| Formula | Symmetry | System | Method | Principal ⁷Li hyperfine value (smallest in size) [MHz] | Principal ⁷Li hyperfine value (middle in size) [MHz] | Principal ⁷Li hyperfine value (largest in size) [MHz] |
|---|---|---|---|---|---|---|
| wurtzite GaN | P63mc | Li on Ga's site next to Sn on Ga's site, charge 0, spin 1/2, about C1 symmetry, nucleus: Li with 4 N at 1.94 to 2.34 Å, part of the defect, 2.34 Å from the atom with the most spin | HSE06 | 1.41 | -7.56 | -7.65 |